Simulation summary

Q: What does HSE06 on r²SCAN+rVV10 geometries give for a free-standing (0001) film of 4 cation layers cut from layered hexagonal (P63/mmc) AlN (indexed on a 3.3 × 3.3 × 4.1 Å cell, bare) (remark: this method missed its lab check; the k-mesh can miss a band edge)?
A: The ionization energy from the bulk VBM averaged over both surfaces is 5.45 eV.

Q: What does r²SCAN on HSE06 geometries give for Fe_Si in sinoite (disilicon dinitride oxide) (charge 0, spin 2, about C1 symmetry, nucleus: Fe with 1 O at 1.77 Å and 3 N at 1.81 to 1.88 Å, part of the defect and with the most spin) (remark: transition-metal guests' couplings missed their lab check; the orbital term is left out, and may be large)?
A: The ⁵⁷Fe isotropic HFC constant is -11.3 MHz and the anisotropic ⁵⁷Fe hyperfine coupling constant b (A∥ = a + 2b) is 2.48 MHz.

Task: estimate the r2SCAN result for Ca2MgPd2 in Immm (r2SCAN structure, axes a < b < c).
Answer: Sharvin conductance per unit area through the (001) plane 0.426 ×10¹⁵ S/m², Sharvin conductance per unit area through the (100) plane 0.531 ×10¹⁵ S/m², Sharvin conductance per unit area through the (010) plane 0.525 ×10¹⁵ S/m², Sharvin conductance per unit area through the (110) plane 0.549 ×10¹⁵ S/m², Sharvin conductance per unit area through the (101) plane 0.546 ×10¹⁵ S/m² and Sharvin conductance per unit area through the (011) plane 0.517 ×10¹⁵ S/m²

Q: What does HSE06-D3//r²SCAN+rVV10 give for GeH4 adsorbed on hydroxylated hexagonal La2O3(0001), with 10.0 OH per nm² (coverage 0.83 per nm², intact) (remark: not checked against measurements; one of several forms of this termination; the surface is metastable, as it has a lower form)?
A: The energy of adsorption, negative when adsorption is favorable is -0.45 eV.

Q: What does HSE06 give for Ru_i in diamond cubic silicon (charge -1, spin 1/2, about D2d symmetry, nucleus: Si with 4 Si at 2.36 Å, 6.09 Å from the atom with the most spin, mean of 8 alike) (remark: the isotropic part lacks core polarization)?
A: The smallest-magnitude principal value of the ²⁹Si hyperfine tensor is 3.89 MHz, the median-magnitude eigenvalue of A(²⁹Si) is 4.57 MHz and the largest-magnitude principal component of A(²⁹Si) is 4.67 MHz.

Q: What does RPBE//rev-vdW-DF2 give for CFO(a) → CF(a) + O(a) on the Rh(111) facet?
A: The reaction barrier measured from the adsorbed reactant is 1.70 eV.

Q: What does r²SCAN+rVV10 give for Pca21-phase HfO2 with V on 12.5% and vacancies on 3.12% of the cation sites, the vacancies compensating the dopant charge (fully relaxed, single Hf27V4O64 SQS) (remark: not checked against measurements)?
A: The ⟨ε_∞⟩ is 5.04.

Task: estimate the HSE06 result for Mo_i in ScAl7N8 in Cm (atomically ordered alloy) (remark: a lower state may be missing; this method missed its lab check on levels).
Answer: ZPL position for hole capture by a center of charge +1 2.74 eV, Franck-Condon shift d_FC for capture of a hole by a center of charge +1 0.64 eV, average vibrational quantum for hole capture by a center of charge +1 81 meV, HR factor S, lower limit (h⁺ capture, charge state +1) 7.9, classical barrier for nonradiative hole capture in charge state +1 1.74 eV and vertical emission energy for radiative hole capture by the +1 state 2.10 eV

Q: What does HSE06 give for MoPt2-type WPt2 (structure optimized with r2SCAN, axes chosen so that c > b > a)?
A: The average Fermi velocity is 7.86 ×10⁵ m/s.

Q: What does PBEsol give for a lone Mo adatom on the Au-alloyed Ta(110) surface, with Au in 25% of top-layer sites (remark: not checked against measurements; the added element's arrangement is assumed)?
A: The E_d (hopping, easiest direction) is 1.285 eV and the activation energy for adatom exchange with a surface atom is 1.068 eV.

Task: estimate the r2SCAN result for an O atom (neighbours Ga at 1.87 Å (which has 4 O), Zn at 1.91 Å (5 O), In at 2.13 Å (4 O), Zn at 2.16 Å (3 O); 2.5 Å from the defect) at interstitial H (charge -1; as H on metal; nearest metals Zn at 1.7 Å, Zn at 1.9 Å, In at 2.2 Å, Zn at 2.7 Å and Ga at 3.5 Å) in amorphous InGaZnO_x (In/Ga/Zn molar ratio 1/1/2) (remark: such values missed their lab check; a learned potential made the glass; usually not the lowest form at this charge).
Answer: oxygen-17 quadrupolar coupling C_Q 2.94 MHz and asymmetry η_Q of the quadrupole coupling tensor 0.32

Task: estimate the PBE0-D3(BJ)//ωB97X-D3(BJ) result for gaseous HfCpH2 (name: (cyclopentadienyl)dihydridohafnium) (remark: not checked against measurements).
Answer: ionization energy without geometry relaxation 6.67 eV, adiabatic ionization potential 6.30 eV and E(neutral) − E(anion) with both at the neutral equilibrium geometry 0.24 eV

Task: estimate the rev-vdW-DF2 result for CHNH on the silicon-terminated (021) surface of C49-phase TiSi2 (lattice parameters a < c < b) (remark: this method missed its lab check).
Answer: ΔE_f (vs. CH4(g), NH3(g), H2(g)) 1.02 eV

Q: What does transition-state theory with Eckart tunneling on r²SCAN-D4//ωB97X-D3(BJ) give for the gas-phase oxidative addition CoCp(CO) + CH4 → CoH(CH3)Cp(CO) (remark: the same calculation in ωB97M-V missed its lab check on rates; needs a change of spin, so may be far slower; may be far slower at low pressure)?
A: The log10 k_HPL (singlet pathway, T = 100 °C, k in cm³/molecule/s) is -19.3, the log10 k_HPL (singlet pathway, T = 200 °C, k in cm³/molecule/s) is -18.1, the log10 k_HPL (singlet pathway, T = 300 °C, k in cm³/molecule/s) is -17.3 and the log10 k_HPL (singlet pathway, T = 400 °C, k in cm³/molecule/s) is -16.7.

Task: estimate the RPBE on r²SCAN+rVV10 geometries result for one Sb atom on free-standing monolayer 1T-HfS2 with one S vacancy in the upper face (remark: the same calculation in r2SCAN+rVV10 missed its lab check; may not be converged).
Answer: adsorption energy at the most stable site, relative to the isolated atom (positive = bound) 2.27 eV, E_TS − E_free atom for penetration through the sheet 1.88 eV, most favourable site energy, adatom on the perfect sheet taken as zero -2.19 eV and energy of the penetration transition state referenced to the adatom on the pristine sheet 1.96 eV

Q: What does r²SCAN+rVV10//rev-vdW-DF2 give for the reaction Ta(N(CH3)2)2N* → Ta(N(CH3)2)N* + N(CH3)2* on N-terminated ε-TaN(10-11) (remark: this method puts whole depositions too far uphill)?
A: The ΔE of reaction with adsorbates at infinite separation is 0.43 eV.

Task: estimate the r2SCAN result for Ga_Y in trigonal yttrium oxyfluoride.
Answer: d_min(Ga–O), q = 0 1.89 angstrom and displacement of Ga from the lattice site in charge state 0 0.56 angstrom

Task: estimate the r2SCAN result for Sn at the coincidence heterointerface formed by Ta-terminated trigonal Ta2N(0001) and Cu(111) (Cu-site substitutional solute 3.2 Å off the interface plane, 1 solute per 0.72 nm², 13:9 surface-cell ratio, 13.9° in-plane rotation, Ta2N under -1.2% and -1.2% strain) (remark: not checked against measurements; an idealized interface, with no sites tried inside the Ta2N).
Answer: solute segregation energy, referenced to a substitutional site in bulk Cu (negative values favour segregation) -0.12 eV

Q: What does LDA give for polar orthorhombic HfO2 (space group 29) with a cation-site Te fraction of 6.25% (unstressed, one Hf30Te2O64 special quasi-random structure, single-domain, long axis labelled 1, positive 3 along the polarization relative to the fluorite parent phase) (remark: not checked against measurements)?
A: The C44 is 95 GPa, the C55 is 100 GPa and the C66 is 136 GPa.

Task: estimate the r²SCAN on r²SCAN+rVV10 geometries result for a surface Ru atom (bonded to H, 6 Al and 4 Ru, and to C and N of the adsorbate; 0.2 Å above the adsorbate-free surface's top heavy atom) beside reacted Ta(NMe2)5 (split into C8H24N4Ta (on Al and Ru), C2H5N (on Al and Ru) and H (on Ru)) on bare RuAl(110) (coverage 1.00 per nm²) (remark: other products may be lower).
Answer: ground-state q_Bader(Ru) -1.01 e and Bader charge on Ru in the core-hole state, including the charge of the hole -1.05 e

Task: estimate the BEEF-vdW on rescaled rev-vdW-DF2 geometries result for the Al-terminated (001) surface of θ-CuAl2 with one first-layer Al atom replaced by Zn (remark: the same calculation in rev-vdW-DF2 missed its lab check on pure metals).
Answer: formation energy of substitutional Zn on the Al site (referenced to the elemental solids) -0.06 eV and energy change on moving the impurity to this site from an equivalent site 4.7 Å below the surface -0.30 eV

Q: What does ωB97M-V//ωB97X-D3(BJ) give for gaseous SiH3(StBu) (name: (tert-butanethiolato)silane) (remark: the ion is at best metastable)?
A: The Si(3p) character of the attached electron's orbital at the anion's equilibrium geometry is 41 %, the S(3p) character of the attached electron's orbital at the anion's equilibrium geometry is 26 %, the Si(3s) character of the attached electron's orbital at the anion's equilibrium geometry is 14 %, the H(1s) character of the attached electron's orbital at the anion's equilibrium geometry is 12 % and the RMS radius of the excess-electron orbital in the relaxed anion is 2.3 angstrom.

Task: estimate the rev-vdW-DF2 with HSE06 band edges result for N_i in zinc-blende gallium antimonide (μ_i = μ_i(pure element) for every species) (remark: an unsure finite-size correction; a lower state may be missing; not checked against measurements).
Answer: formation energy (E_F = E_g/2) 2.34 eV and most stable charge state with the Fermi level at midgap -1 e

Task: estimate the harmonic transition-state theory on r²SCAN+rVV10//rev-vdW-DF2 result for the bond-breaking step CHCO* → CHC* + O* on oxygen-precovered ruthenium (0001), 11.8 O nm⁻² (surface cell area 1.02 nm²) (remark: the same calculation in rev-vdW-DF2 missed its lab check on clean surfaces' barriers).
Answer: log10 of the reverse reaction rate per site in s⁻¹ at unit coverages and 300 °C -3.6

Q: What does rev-vdW-DF2 give for the decomposition of chemisorbed or physisorbed N(CH3)2 to surface-bound CH3NCH2 and H on Al/Co-terminated CoAl(110) (remark: not checked against measurements)?
A: The ΔE of reaction with adsorbates at infinite separation is -0.84 eV.

Task: estimate the r2SCAN result for Ti on Ge's site in rutile GeO2 in P42/mnm (charge 0, atom: Ge with 6 O at 1.87 to 1.91 Å, 2.9 Å from the defect).
Answer: Ge Bader charge q (ground state) 2.59 e and defect-induced change in the Bader charge on germanium 0.01 e

Q: What does PBEsol + Landauer transport give for the asymmetric 48.2° grain boundary (5 -7 1)/(-1 -1 1) (Σ15) in bcc Mo (remark: the same calculation in r2SCAN missed its lab check)?
A: The RA product is 0.936 fΩ m², the mean electron reflectance with the (5 -7 1) grain as the incident side is 53.2 %, the mean electron reflectance with the (-1 -1 1) grain as the incident side is 54.1 % and the area-normalised Landauer conductance, G/A is 0.5734 ×10¹⁵ S/m².

Task: estimate the ωB97X-D3(BJ) result for the gas-phase abstraction CoCl2 + H → CoCl + HCl.
Answer: partial atomic charge (Hirshfeld) on Co in product 1 0.31 e, r_H–Cl (new bond in product 2) 1.28 angstrom and H–Cl Mayer bond order in the second product (new bond) 0.99

Task: estimate the r²SCAN-D4/SMD//B3LYP-D4 with no outer waters result for the aqueous conversion of [Fe(C2O4)(H2O)4] (octahedral, quintet, ligand bound by 2 carboxyl O) to [Fe(C2O4)(H2O)5] (pentagonal bipyramidal, quintet, ligand bound by 2 carboxyl O) (balanced by liquid water; ligand, in any protonation state: oxalate) (remark: not checked against measurements).
Answer: standard Gibbs energy change (ΔG°, 25 °C) 25.1 kJ mol⁻¹

Task: estimate the B2GP-PLYP-D3(BJ)//ωB97X-D3(BJ) result for the loss of SiH3O from ZnCl(OSiH3) to give ZnCl in the gas phase (remark: not checked against measurements).
Answer: ΔE_diss(0 K) 4.44 eV

Task: estimate the B2GP-PLYP-D3(BJ)//ωB97X-D3(BJ) result for the gas-phase ion-pair formation e⁻ + AlMe2(OCH2CF3) → AlMe2⁺ + OCH2CF3⁻ + e⁻ (remark: not checked against measurements).
Answer: thermodynamic threshold energy at 0 K 8.83 eV

Task: estimate the PBEsol result for the rutile polymorph of TiO2 ((111)-oriented film under -0.5% epitaxial strain, C2/m symmetry, axes of the ideal rutile cell, a ≤ b) (remark: the same calculation in PBEsol on the r2SCAN+rVV10 structure missed its lab check; its symmetry isn't settled).
Answer: optical dielectric constant ε_opt (E ∥ a) 7.36, ε_∞ along b 7.36 and clamped-ion dielectric constant in the c direction 8.80